Simulation summary

PET-OMat-S (machine-learned potential) run on ordered Sn₀.₂₅Si₀.₇₅ (P2₁/m) finished: volume = 23.7 Å³/atom